Crystal & Symmetry & Theory & Magnetic moment [μB/atom] \\
\hline
Tl2PbSiTe4 & I-42m & r²SCAN+rVV10 & 0.00 \\
BeLi2SiTe4 & #7 & r2SCAN & 0.00 \\
MoP & #194 & PBEsol & 0.00 \\
LuN6ScW2 & #7 & r²SCAN+rVV10 & 0.00 \\
CuLiMgSi2 & #119 & r2SCAN & 0.00 \\
CsCuSe & #63 & r2SCAN & 0.00 \\
Cs2N12Sr & #63 & r2SCAN & 0.00 \\
CsF13Sb4 & #82 & r2SCAN & 0.00 \\
ice VIII (H2O) & - & rev-vdW-DF2 & 0.00 \\
Br6Cs2Se & #225 & r²SCAN+rVV10 & 0.00 \\
FISr & #129 & r2SCAN & 0.00 \\
hexagonal BiO4P & #152 & r2SCAN & 0.00 \\